DFT results

With DFT (r2SCAN), we obtain for vacancy-mediated migration of Mg in Nb4N3 in I4/mmm (on Nb's site, paired with a vacancy of Nb) (remark: not checked against measurements; activation energies built on it missed their lab check) a migration barrier (within the (001) plane) of 3.64 eV, a upper bound on the migration barrier (in all three dimensions) of 4.56 eV and a top of the highest hop in which the guest moves (above the lowest guest-vacancy pair) of 2.49 eV.

With rev-vdW-DF2, we obtain for the elementary step CH3CH2OH* ⟶ CH2CH2OH* + H* on a Ru(0001) surface precovered with trimethylenemethane, C(CH2)3, at 2.9 nm⁻² (1.02 nm² cell, tmm: trimethylenemethane) (remark: this method missed its lab check on clean surfaces' barriers) an activation barrier from the adsorbed reactant of 1.32 eV, a reverse activation barrier from the separately adsorbed products of 0.90 eV and an energy of the transition state relative to the gas-phase reactant of 1.00 eV.

With DD-RSH-CAM, we obtain for a Cu interstitial in orthorhombic PbZrO3 (remark: this charge state isn't settled) a distance from the Cu atom to its nearest neighbour, O (charge +3) of 1.83 Å, a distance from the Cu atom to its nearest neighbour, O (charge +2) of 1.93 Å, a distance from the Cu atom to its nearest neighbour, O (charge +1) of 1.96 Å, a distance from the Cu atom to its nearest neighbour, O (charge -1) of 2.12 Å, a distance from the Cu atom to its nearest neighbour, O (charge -3) of 2.06 Å and a distance from the Cu atom to its nearest neighbour, O (charge -5) of 2.10 Å.

With LAK on r2SCAN geometries, we obtain for an O atom (bonded to 3 In and 1 Zn at 2.02 to 2.29 Å) in amorphous In-Zn oxide (In:Zn = 5:1) (defect-free, quenched sample 6) (remark: such values missed their lab check; a learned potential made the glass) a quadrupole coupling C_Q of ¹⁷O of 3.36 MHz.

Calculations on the aqueous cleavage of the Ge-Ge bond of Ge(OH)3-GeH3 (a cluster model of germanium) by F⁻ with NH4⁺ (3 further explicit waters, etchant at 1 mol/L, its parts already together, associative path) with PBE0-D3(BJ)/SMD//B3LYP-D4 (remark: this method missed its lab check; the change with temperature is unreliable; ωB97M-V's barriers for Ge and SiGe are far above those from measured etch rates) yield a log10 of the Eyring rate per bond in s⁻¹ (80 °C, 1 mol/L of preassociated etchant) of -7.6.

Calculations on the reaction Ir(C2H4)2(acac)* → Ir(CH3C(O)CC(CH3)O)(C2H4)2* + H* on Ir(211) precovered with 7.7 O per nm² (1.82 nm² cell, acac: acetylacetonate) with harmonic transition-state theory on optB88-vdW//rev-vdW-DF2 (remark: the same calculation in rev-vdW-DF2 missed its lab check on clean surfaces' barriers; may be too fast, as any rise to the separated fragments isn't counted) yield a log10 of the forward rate constant in s⁻¹ (200 °C) of -6.0, a log10 of the forward rate constant in s⁻¹ (300 °C) of -2.9, a log10 of the forward rate constant in s⁻¹ (400 °C) of -0.7 and a log10 of the reaction probability per collision from the gas (300 °C, if the layer doesn't block it) of -1.2.

Calculations on the band of the bend of OH bonded to Hf and Si (the lower in wavenumber of 2 such; one mode per cell) at the reacting site before the step Hf-O-H* + AlMe3 → Hf-O-AlMe2* + CH4 (earlier: HfCl4 binds at O-H and loses Cl as HCl, then H2O replaces the grafted group's Cl with OH, releasing HCl (three times)) on (101) surface of α-cristobalite SiO2 with 4.9 Q³ silanols/nm² (1.6 nm² cell) with DFT (PBEsol) (remark: not checked against measurements; less sure, as it couples to atoms that were held) yield an infrared intensity (per cell, field normal to the surface) of 22 km/mol.

With BEEF-vdW on rescaled rev-vdW-DF2 geometries, we obtain for subsurface P interstitial in Ti(0001) (1.9 P atoms/nm², most stable site 2.15 to 4.3 Å deep) (remark: the same calculation in rev-vdW-DF2 missed its lab check on pure metals; magnetic, but relaxed without spin; a whole plane shifted sideways, so it may depend on the slab's size) an absorption energy (P taken from gaseous PH3 minus 3/2 H2, negative if exothermic) of -1.51 eV and an energy relative to P on the surface of 0.72 eV.

With rev-vdW-DF2//r2SCAN+rVV10, we obtain for the etch step *TiF + *O + HF(g) + H2O(g) → *TiF-F + *O-H + H2O(g), where F is shared with Ti (HF splitting its H-F bond over TiF and O, with H2O as the proton's relay) on fluorinated anatase TiO2(101) with terminal F at 5.2 per nm² and bridging F at 5.2 per nm² (at a site with one Ti that starts bonded to O at 1.86, O at 1.93, O at 1.93, O at 1.96, O at 2.00 and F at 1.98 Å, 1.16 nm² cell) (remark: not checked against measurements; the product is barely a minimum) a reaction energy (from the separated reactants to the adsorbed products, before desorption) of -0.11 eV and a desorption energy of the gaseous product of 0.71 eV.

Calculations on the band of the N-H stretch of weakly hydrogen-bonded NH2 bonded to Hf and Si (the lower in wavenumber of 2 such; one mode per cell) at the reacting site after the step N-H* + HfI4 → N-HfI3* + HI on β-Si3N4(0001) functionalized with NH2 at 6.0/nm² and NH at 6.0/nm² (1.5 nm² cell) with r2SCAN+rVV10 (remark: the product may have lower forms) yield a mean length of the stretching bonds of 1.027 Å, a Cartesian force constant between the bond's two atoms (along the bond) of 35.6 eV/Å² and a hydrogen-bond length from H to I of 2.54 Å.

Calculations on a Tc dopant on a Sn site in cassiterite (SnO2) (charge +2, spin 1/2, about D2h symmetry, nucleus: Sn with 6 O at 2.04 to 2.17 Å, 3.76 Å from the atom with the most spin, mean of 4 alike) with DD-PBE0 on HSE06 geometries yield a net spin on the atom (in its Voronoi cell) of 0.003 electrons.

Calculations on a bilayer of MoSSe (S-Mo-Se from the bottom) on MoSSe (Se-Mo-S from the bottom) midway between AbA BcB and AbA CaC stacking (under a vertical pressure of 4 GPa, sites lettered from the bottom, anions in capitals) with r2SCAN+rVV10 (remark: not checked against measurements) yield an energy (enthalpy) relative to AbA BcB stacking of 38.12 meV per unit cell and an interlayer spacing between the facing atomic planes of 2.828 Å.